Simulation summary

Calculations on a nearest-neighbor W_Hf–Al_Zr pair in ordered Hf0.5Zr0.5O2 (Pc, #7) (polar orthorhombic phase, Hf and Zr in alternate (001) planes, charge -2, spin 3/2, about C1 symmetry, nucleus: Al with 6 O at 1.87 to 2.08 Å, part of the defect, 3.62 Å from the atom with the most spin) with PBEsol on HSE06 geometries (remark: the isotropic part lacks core polarization) yield an isotropic component of the aluminum-27 hyperfine interaction of 15.2 MHz and a b(²⁷Al) = (A∥ − A_iso)/2 of 0.83 MHz.
Calculations on adsorbed cyclo[C(CH2CH3)CH2CH2CH2CH] on the Al-terminated NiAl(100) surface with RPBE//rev-vdW-DF2 (remark: the same calculation in rev-vdW-DF2 missed its lab check) yield an adsorbate binding energy (negative = attractive) of -0.42 eV and a formation energy ΔEf with respect to gaseous CH4 and H2 of 6.37 eV.